{"compound": "yttrium orthovanadate (YVO4)", "space_group": "I4_1/amd, #141", "method": "r²SCAN", "G-modulus [GPa]": 53, "Young's modulus (Y) [GPa]": 141, "observed": "Young's modulus 133 GPa"}
{"compound": "YTa4Fe8", "space_group": "P6/mmm", "system": "double counting: fixed, kelvin: 600", "method": "PBEsol+DMFT at 600 K with a fixed double counting", "minimum of the magnetic-ion character at the VBM and at the CBM (DMFT, 0 if gapless or if the gap is set by a wide band) [%]": 0.0}